Computed values

r²SCAN run on tetragonal Al₂PtV in P4/mmm, no. 123 finished: log moment slope with log volume = 1.01, hydrostatic bulk modulus = 159 GPa
r²SCAN run on Nb3Rh2Ir in P4/mmm finished: permittivity at 633 nm (ε1) = 6.2, permittivity at 633 nm (ε2) = 32
GW (G0W0 from r²SCAN) run on cubic lanthanum gallate (LaGaO₃) in Pm3̄m, no. 221 finished: computed band gap = 5.0 eV; vs measured: LaGaO3 (orthorhombic perovskite, Pnma): band gap 4.4 eV
r²SCAN run on hexagonal CoInLa₃ in P6₃/mmc, no. 194 finished: elastic constant (C11) = 66.9 GPa, elastic constant (C12) = 31.3 GPa, elastic constant (C13) = 25.8 GPa, elastic constant (C33) = 85.4 GPa, elastic constant (C44) = 22.3 GPa
r²SCAN run on tetragonal As₄La₂Ni₃Rh in P4̄m2, no. 115 finished: site moments (Rh) = 0.42 μB
r²SCAN+rVV10 run on tetragonal niobium tetratelluride (NbTe₄) in P4/mcc, no. 124 finished: states at the Fermi level = 0.29 per eV per atom
r²SCAN run on tetragonal AlPt₄Zn₃ in I4/mmm, no. 139 finished: formation energy = -0.8 eV per atom
r²SCAN+rVV10 run on trigonal AsCl₆RbSr in P312, no. 149 finished: formation energy = -1.8 eV per atom
r²SCAN run on rhombohedral Au₃Pd₃Sc₂ in R32, no. 155 finished: states at the Fermi level = 0.51 per eV per atom
r²SCAN run on monoclinic As₂MgSe₄ in C2/m, no. 12 finished: hole mass (at 2° from c) = 0.54 m_e, hole mass (along b) = 0.56 m_e, hole mass (at 2° from the normal to the bc plane) = 1.4 m_e
HSE06 run on triclinic C₂₄H₂₆Co in P1̄, no. 2 finished: computed band gap = 2.6 eV
r²SCAN+rVV10 run on orthorhombic C₈H₈HgN₄S₂ in Fdd2, no. 43 finished: mean Bader basin volume (Hg) = 21.6 Å³, mean Bader basin volume (C) = 9.4 Å³, mean Bader basin volume (N) = 17.7 Å³, mean Bader basin volume (H) = 6.1 Å³, mean Bader basin volume (S) = 28.7 Å³